Simulation summary

According to r2SCAN+rVV10, the reaction pyrrole → NC4H4* + H* (by N-H scission, opening one of the surface's Si-O bonds) on amorphous SiO2 with 4.1 OH per nm² (1.45 nm² cell) (remark: this method missed its lab check on barriers; one patch of a glass that a learned potential made; the adsorbed and transition states count from slightly different forms of the surface; the slab has a lower form) has an Ea from the adsorbed state of 2.20 eV.